crystal & space group & theory & remark & formation energy from the elements [eV/atom] \\
\hline
BaAuCuZn & R3m & TM & - & -0.24 \\
tetragonal NaCuC$_{2}$ & P4/mmm, No. 123 & DFT (LDA) & - & 0.47 \\
Y3NiAg2 & P4/mmm & DFT-r2SCAN & - & -0.33 \\
orthorhombic ordered Cd$_{0.5}$Zn$_{0.5}$S$_{0.75}$Se$_{0.25}$ & Pmm2, No. 25 & AM05 & - & -0.64 \\
tetragonal MgMoRh$_{2}$ & P4/mmm, No. 123 & DFT (LDA) & - & -0.33 \\
NbP4 & C2/c & DFT-r2SCAN & - & -0.42 \\
orthorhombic SrLuCuSe$_{3}$ & Cmcm, No. 63 & PET-OMAD-S (machine-learned potential) & - & -1.47 \\
hexagonal WZrMo$_{2}$S$_{8}$ & P-6m2, No. 187 & rVV10 & - & -1.02 \\
trigonal BeZn$_{2}$Se$_{3}$ & P3m1, No. 156 & optB86b-vdW & - & -0.69 \\
monoclinic ScGaAu$_{2}$O$_{6}$ & P2/m, No. 10 & rMS-RPBEl & doubtful: it includes the strain energy of another functional's geometry & -1.20 \\
tetragonal VHfCN & I4$_{1}$md, No. 109 & DFT-r2SCAN & - & -1.11 \\
tetragonal AgMgSn & I4mm, No. 107 & PBEsol+SOC & doubtful: it includes the strain energy of another functional's geometry & -0.11 \\